DFT-PBE run on Cr3InN4 (space group Pm-3m) (remark: not the ground state) finished: Poisson's ratio (Hill average) = 0.254, longitudinal speed of sound in a polycrystal = 7.464 km/s, transverse speed of sound in a polycrystal = 4.287 km/s, elastic Debye temperature = 652.4 K
PBE+D3 run on CsCuCl3 (space group Pm-3m) finished: Poisson's ratio (Hill average) = 0.288, longitudinal speed of sound in a polycrystal = 3.917 km/s, transverse speed of sound in a polycrystal = 2.137 km/s, elastic Debye temperature = 244.1 K [measured: CsCuCl3 (hexagonal perovskite, high-temperature phase, P63/mmc): transverse speed of sound = 440 m/s (434 K, soft c44 mode, long-wavelength limit, just above Jahn-Teller transition, approximate, inelastic neutron scattering)]
DFT-PBE run on HfC (space group Fm-3m), constrained to the HfN lattice finished: Poisson's ratio (Hill average) = 0.222, longitudinal speed of sound in a polycrystal = 6.715 km/s, transverse speed of sound in a polycrystal = 4.012 km/s, elastic Debye temperature = 581.2 K [measured: unstrained HfC (NaCl type, Fm-3m): Poisson's ratio = 0.166 (298 K, sample density 11.94 g/cm3, not fully dense), Debye temperature = 549 K (calorimetric)]
DFT-PBEsol run on cubic perovskite GeTiO3 finished: Poisson's ratio (Hill average) = 0.304, longitudinal speed of sound in a polycrystal = 7.984 km/s, transverse speed of sound in a polycrystal = 4.237 km/s, elastic Debye temperature = 627.7 K
DFT-PBEsol run on InBr (space group Pm-3m) finished: Poisson's ratio (Hill average) = 0.356, longitudinal speed of sound in a polycrystal = 2.671 km/s, transverse speed of sound in a polycrystal = 1.265 km/s, elastic Debye temperature = 138.0 K
DFT-PBEsol run on L12 Fe3Ni (remark: doubtful) finished: Poisson's ratio (Hill average) = 0.244, longitudinal speed of sound in a polycrystal = 5.677 km/s, transverse speed of sound in a polycrystal = 3.302 km/s, elastic Debye temperature = 498.0 K
DFT-PBE run on NbO (space group Pm-3m) finished: Poisson's ratio (Hill average) = 0.244, longitudinal speed of sound in a polycrystal = 7.889 km/s, transverse speed of sound in a polycrystal = 4.592 km/s, elastic Debye temperature = 651.0 K [measured: Debye temperature = 657 K (ordered defect NaCl, calorimetric, extrapolated to 0 K)]
PW91 run on gamma-VH2 finished: Poisson's ratio (Hill average) = 0.279, longitudinal speed of sound in a polycrystal = 8.053 km/s, transverse speed of sound in a polycrystal = 4.461 km/s, elastic Debye temperature = 805.1 K
DFT-PBEsol run on ZrC (space group Fm-3m), on the lattice of TiC finished: Poisson's ratio (Hill average) = 0.299, longitudinal speed of sound in a polycrystal = 10.39 km/s, transverse speed of sound in a polycrystal = 5.564 km/s, elastic Debye temperature = 861.7 K [measured: unstrained ZrC (NaCl type, Fm-3m): Debye temperature = 690 K (from elastic constants); unstrained ZrC (cubic, Fm-3m): Poisson's ratio = 0.196 (293 K, polycrystal average from single-crystal data)]
DFT-PBE run on B2 RhAl (space group Pm-3m) finished: Poisson's ratio (Hill average) = 0.296, longitudinal speed of sound in a polycrystal = 6.280 km/s, transverse speed of sound in a polycrystal = 3.378 km/s, elastic Debye temperature = 470.6 K
DFT-PBEsol run on Zr4CN3 (space group Pm-3m) finished: Poisson's ratio (Hill average) = 0.238, longitudinal speed of sound in a polycrystal = 8.186 km/s, transverse speed of sound in a polycrystal = 4.798 km/s, elastic Debye temperature = 691.0 K
BLYP+D3(BJ) run on cubic Sr2Si finished: Poisson's ratio (Hill average) = 0.268, longitudinal speed of sound in a polycrystal = 4.108 km/s, transverse speed of sound in a polycrystal = 2.312 km/s, elastic Debye temperature = 233.0 K
DFT-PBE run on cubic Laves phase CaNi2 finished: Poisson's ratio (Hill average) = 0.298, longitudinal speed of sound in a polycrystal = 5.138 km/s, transverse speed of sound in a polycrystal = 2.754 km/s, elastic Debye temperature = 366.7 K
DFT-PBE run on GaP finished: Poisson's ratio (Hill average) = 0.221, Vickers hardness (empirical estimate) = 7.743 GPa, longitudinal speed of sound in a polycrystal = 5.969 km/s, transverse speed of sound in a polycrystal = 3.574 km/s, elastic Debye temperature = 427.9 K [measured: Poisson's ratio = 0.305 (298 K), Knoop hardness = 964 kgf/mm², or 9.45 GPa (zincblende), longitudinal speed of sound = 6.32 km/s (298 K), transverse speed of sound = 3.75 km/s, Debye temperature = 446 K (sphalerite)]
DFT-PBE run on vacancy-ordered double perovskite Cs2SnCl6 finished: Poisson's ratio (Hill average) = 0.279, longitudinal speed of sound in a polycrystal = 2.139 km/s, transverse speed of sound in a polycrystal = 1.185 km/s, elastic Debye temperature = 120.9 K
DFT (LDA) run on BaHF (space group F-43m) finished: Poisson's ratio (Hill average) = 0.292, longitudinal speed of sound in a polycrystal = 4.286 km/s, transverse speed of sound in a polycrystal = 2.321 km/s, elastic Debye temperature = 289.3 K